{"compound": "Hg3Zn5S4Se4", "space_group": "Pm, no. 6", "system": "neutral mercury on the zinc site (Hg_Zn) (site 4 of 5), 32 atoms per supercell, pure elements as reference", "method": "DFT (PBEsol)", "defect formation energy [eV]": 1.13}
{"compound": "rhodium(III) oxide(II)", "system": "(100) surface, 7.2 Å thick film", "observed": "bulk Rh2O3 (III, Pbca): band gap 1.2 eV", "method": "HSE06 hybrid DFT", "theoretical smallest direct gap [eV]": 2.043}
{"compound": "InGa3", "system": "(100)-oriented film, thickness ≈ 8 Å, indexed as {110} in the underlying tetragonal cell, Pd substituted for the outermost Ga", "method": "AM05", "density of states within about 0.2 eV of the Fermi level [states/eV per atom]": 0.407}
{"compound": "Ba2LuInO5", "space_group": "Cm", "method": "r2SCAN meta-GGA", "volume [Å³ per atom]": 17.5}
{"compound": "Cu2ZrTe3", "space_group": "C2/m, no. 12", "method": "DFT (PBEsol)", "volume [Å³ per atom]": 24.0}
{"compound": "In3Ga2Al2P7", "space_group": "R3m", "system": "neutral P vacancy (site 5 of 7), 42-atom cell, from the pure elements", "method": "DFT (PBEsol)", "defect formation energy [eV]": 2.90}
{"compound": "SrIrZnO5", "space_group": "C2/c, no. 15", "method": "r2SCAN meta-GGA", "lattice constant a [Å]": 6.670, "lattice constant b [Å]": 9.375, "lattice constant c [Å]": 7.292}
{"compound": "Ir2CoNi (100) surface", "space_group": "I-4m2, no. 119", "system": "5.4 Å thick film", "method": "DFT (PBEsol)", "net moment [μB per atom]": 0.45}
{"compound": "Ir4P3N5", "space_group": "P1, no. 1", "method": "r2SCAN meta-GGA", "remark": "doubtful", "hole mass (harmonic mean over directions) [m_e]": 0.410}
{"compound": "Hf2FePtSb2", "space_group": "I-42d, no. 122", "method": "r2SCAN meta-GGA", "lattice constant a [Å]": 6.224, "lattice constant c [Å]": 12.31}
{"compound": "Rb5AgSb2", "space_group": "R-3m, no. 166", "system": "neutral rubidium on the silver site (Rb_Ag), 32 atoms per supercell, pure elements as reference", "method": "HSE06 hybrid DFT", "remark": "doubtful: it includes the strain energy of another functional's geometry", "defect formation energy [eV]": 1.56}
{"compound": "La5IrGa2", "space_group": "Pbam, no. 55", "method": "r²SCAN+SOC", "density of states within about 0.4 eV of the Fermi level [states/eV per atom]": 0.973}